Formula & Symmetry & Case & Method & Remark & Formation energy [eV] \\
\hline
Ti₆PtIn & Pm3̄, cubic & neutral oxygen in an interstitial position (Oᵢ), 32-atom cell, chemical potentials of the pure elements & BEEF-vdW & doubtful: it includes the strain energy of another functional's geometry & -3.86 \\